B3Al3P5As (Pmm2) by MACE-MPA-0 (machine-learned potential) -> formation energy -0.21 eV per atom
ScAlN2 (R-3m) by RPBE (remark: doubtful: it includes the strain energy of another functional's geometry) -> formation energy -1.51 eV per atom
FeNi2 (Fd-3m) by LAK (remark: doubtful: it includes the strain energy of another functional's geometry) -> formation energy 0.06 eV per atom
Ir2PtNiSi4 (Pm) by PET-OMat-S (machine-learned potential) -> formation energy -0.65 eV per atom
SiS2 (P63/mmc) by optB88-vdW -> formation energy -0.21 eV per atom [observed: SiS2 (Ibam): formation enthalpy = -250.6 kJ/mol (298 K)]
Zn2AsI (P3m1) by PET-OMat-S (machine-learned potential) -> formation energy -0.20 eV per atom
In4Al3GaS12 (R3) by r2SCAN+D3(BJ) -> formation energy -0.98 eV per atom
Y3Sc3AlN7 (R3m) by GGA-PBE -> formation energy -1.63 eV per atom
Na3ZrF8 (Cmcm) by DFT-LDA (remark: doubtful: it includes the strain energy of another functional's geometry) -> formation energy -3.10 eV per atom
PbSn3Ge4 (Amm2) by AM05 (remark: doubtful: it includes the strain energy of another functional's geometry) -> formation energy 0.10 eV per atom
BaSr2Ge3O9 (P4/mmm) by GGA-PBEsol -> formation energy -2.32 eV per atom
Al2CS (P3m1) by PET-OMAD-S (machine-learned potential) -> formation energy -0.45 eV per atom
Ca2AsF (P-3m1) by PET-MAD-S 1.6 (machine-learned potential) -> formation energy -2.04 eV per atom
Ca2Cd3Si (R-3m) by GGA-PBE -> formation energy -0.24 eV per atom
Na6GeSe (P-6m2) by MACE-MPA-0 (machine-learned potential) -> formation energy -0.37 eV per atom
CoIrAgCu (P3m1) by MACE-MPA-0 (machine-learned potential) -> formation energy 0.20 eV per atom
HfWTi2Si4 (Pm) by GGA-PBE -> formation energy -0.56 eV per atom
AuMn2FeO4 (Pmmm) by GGA-PBE (remark: doubtful: it includes the strain energy of another functional's geometry) -> formation energy -0.65 eV per atom
Al2PSb (P-4m2) by PBE+D4 -> formation energy -0.28 eV per atom
Sm4Co3Ga16 (P4/mmm) by GGA-PBE -> formation energy -0.51 eV per atom
Ca2MnCoO6 (P4/mmm) by GGA-PBEsol -> formation energy -2.06 eV per atom
Li6NI3 (I4/m) by GGA-PBE -> formation energy -0.96 eV per atom
Nb3MoRu5Co3 (Pmm2) by DFT-LDA -> formation energy -0.12 eV per atom
Co7Rh (Amm2) by MACE-MPA-0 (machine-learned potential) -> formation energy 0.02 eV per atom